First-principles data

Within r2SCAN, CsCd4Bi3 in P4/mmm (+1.2% strain applied along the [110] axis) is found to have an average transverse strain of -0.448 %. UNi2P2 in I4/mmm (+0.75% strain applied along the [110] axis) was studied in PBEsol, where its average transverse strain equals -0.254 %.